Computed values

amorphous SiOₓ with x = 1.5 (modelled as Si44O66), reaction Si-Si + HF → Si-F + H-Si of one molecule with one Si-Si bond, at one 2.37 Å bond picked for a low product, with the attacked Si bonded to 3 O and 1 Si, and the leaving Si to 2 O and 2 Si at angles of 99°, 109° and 117° to the bond, with the molecule beside it, before it reacts
functional: r2SCAN+rVV10
remark: the glass is a bond-switching model
Si···Si separation between the attacked centre and the departing atom: 2.37 angstrom
distance between the attacked Si and the F of the molecule: 3.36 angstrom
r(F_mol···H_transferred): 0.97 angstrom
Si(leaving)–H(transferred) distance: 4.14 angstrom